Simulation summary

We ran LDA on MoCu (space group Pmmn) (with the lattice vectors of TaCu) and found that its density of states N(E) averaged over approximately EF ± 0.2 eV is 0.838 states/eV per atom and its ⟨vF⟩ is 3.284 10⁵ m/s.

We ran HSE06 on kesterite Cu2ZnGeS4 (space group I-4) (-3% biaxial strain parallel to (110)) (remark: without LO-TO splitting) and found that its highest phonon wavenumber at q = 0 (without LO–TO splitting) is 403 1/cm.

We ran TM on ScInCdSe3 (space group Cmcm) and found that its calculated smallest valence-to-conduction band gap at the same k-point is 1.510 eV.

We ran LDA on Pb4MgS5 (space group R-3m) (pressure: 0.5 GPa) and found that its volume is 23 Å3/atom.